First-principles data

crystal & symmetry & case & method & result \\
\hline
aluminium chloride & C2/m, no. 12 & +1.5% biaxial strain in the (001) plane & PBE+D3 & strain energy per atom 2.986 meV atom⁻¹; average in-plane stress (tensile positive) 1.339 GPa \\
Pb3SnCs4Br12 & Im-3m, no. 229 & - & r2SCAN & volumetric mass density 4.484 g/cc; mean NN distance 3.189 Å; unit-cell edge length a 11.82 Å; average distance from the Sn site to its 6 nearest neighbors 2.924 Å \\